r2SCAN run on CaNi2Ir3 [P6/mmm] finished: D(EF) = 0.88 per eV per atom
r2SCAN run on Sc2Co3Pd [P6_3/mmc] finished: imaginary part of the dielectric constant due to interband transitions at 3 eV = 15, imaginary part of the dielectric constant due to interband transitions at 5 eV = 8.7